First-principles data

amorphous InGaZnO4 of low density (4.75 g/cm³), O atom (bonded to 2 In and 1 Ga; 3.41 Å from the defect) at an O vacancy holding one H (charge +1; as H on metal; the missing O was bonded to 3 In; nearest metals In at 2.0 Å, In at 2.2 Å, In at 2.3 Å, Ga at 3.2 Å and Zn at 3.6 Å) | HSE06 on r2SCAN geometries (remark: such values missed their lab check; a learned potential made the glass) | ¹⁷O quadrupole coupling constant (C_Q): 5.71 MHz